* AgGaNBr (space group R3m), (11-20) surface, 6.7 Å film: PBE+D3 specific surface energy 0.7 J m-2